Simulation summary

gas-phase ligand exchange Ti(CH3)2Cp2 + SiH3N(CH3)2 → Ti(N(CH3)2)(CH3)Cp2 + SiH3CH3; ωB97X-D3(BJ); Ti-N distance (new bond in the first product) 1.95 Å; Ti-N Mayer bond order (new bond in the first product) 1.01; Hirshfeld charge on the Ti in the first product 0.35 e; Si-C distance (new bond in the second product) 1.87 Å; Si-C Mayer bond order (new bond in the second product) 1.10; Hirshfeld charge on the Si in the second product 0.31 e
transition state of the gas-phase ligand exchange Ti(N(CH3)2)3Cp + Al(CH3)3 → Ti(N(CH3)2)2(CH3)Cp + Al(N(CH3)2)(CH3)2, along the singlet reaction coordinate; ωB97X-D3(BJ); Ti-N distance (breaking bond) 3.22 Å; Ti-N Mayer bond order (breaking bond) 0.10; Al-C distance (breaking bond) 2.13 Å; Al-C Mayer bond order (breaking bond) 0.50; Ti-C distance (forming bond) 2.35 Å; Ti-C Mayer bond order (forming bond) 0.71
the first transition state in the aqueous cleavage of the Ti-N bond of Ti(NH2)3-NHTi(NH2)3 (a cluster model of a nitrogen-rich nitride of Ti) by HO2⁻ (keeping its O-O bond), 3 further explicit waters, etchant at 1 mol/L, a path on which the metal first binds the new group; at this point: Ti-O forms and H transfer; B3LYP-D4/C-PCM; Ti-N distance (bond to the leaving group) 2.142 Å; magnitude of the imaginary frequency 680 cm-1